DFT results

LDA+U+SOC run on Sc2TiInO in P4/mmm finished: total magnetic moment per atom = 0.19 μB per atom